Computed values

1. CeGa (Pm-3m): GGA-PBEsol (remark: doubtful) magnetic moment per atom 0.29 Bohr magnetons per atom
2. K4TaNb3N8 (P-4): HSE06 theoretical minimum direct band gap 3.288 eV, median energy of optical excitations 6.166 eV
3. Cd6S5Se (R3m), at 2 GPa: HSE06 theoretical band-gap energy 1.82 eV
4. Ti6Al2C (Fm-3m): r²SCAN magnetic moment per atom 0.25 Bohr magnetons per atom
5. Ir3Ni3Ge2Si2 (Cm): HSE06 (remark: doubtful: it includes the strain energy of another functional's geometry) enthalpy of formation -0.34 eV/atom
6. Ta2Mn (I4/mmm): rMS-RPBEl near-Fermi-level density of states (DOS, window half-width ≈ 0.2 eV) 0.368 states/eV per atom, average v_F 6.497 10⁵ m/s
7. Li2CdSiS2Se2 (Fmm2): HSE06 enthalpy of formation -1.01 eV/atom
8. KNbO3 (Amm2), shear strain of +4.5% between the [001] and [100] directions: r²SCAN-L (remark: doubtful: the cells may differ in a second way, such as a distortion that only some of them made, so their differences needn't come from the stated change) theoretical band-gap energy 2.25 eV